DFT results

Task: estimate the rev-vdW-DF2//r2SCAN+rVV10 result for the removal of one surface atom as CuI(g) on copper (110) surface, bare before adsorption, with 11.2 × 10¹⁴ I atoms/cm² adsorbed (surface unit cell of 0.72 nm²) (remark: not checked against measurements; a rebuilt layer, which a real surface needn't reach; an upper bound).
Answer: lowest-energy removal cost among the sites examined, any ligands taken off the surface 2.35 eV

Q: What does RPBE//r2SCAN+rVV10 give for the removal of one surface atom as SiH(g) on clean p(2×2)-reconstructed Si(100) surface with asymmetric (buckled) dimers after uptake of 6.8 H atoms/nm² (surface unit cell of 1.18 nm²) (remark: not checked against measurements; an upper bound)?
A: The lowest-energy removal cost among the sites examined, any ligands taken off the surface is 6.03 eV.